silver indium selenide AgInSe₂ (space group R3̄m), uniaxial [11̄00] strain of +1.5%; PET-OMAD-S (machine-learned potential); strain energy per atom: 0.892 meV per atom; axial stress under uniaxial loading (tensile positive): 0.916 GPa
barium gold arsenide Ba₂AuAs (space group R3̄m); AM05 (remark: without LO-TO splitting); highest Γ-point phonon frequency: 126 1/cm
NaLiBe2Sb2 (space group P-3m1), on the lattice of NaLiBe2As2; HSE06; calculated energy gap: 0.00 eV
intermetallic MnFe₂Ga (space group Fm3̄m); HSE06 (remark: not the ground state; doubtful); ΔHf: 0.16 eV per atom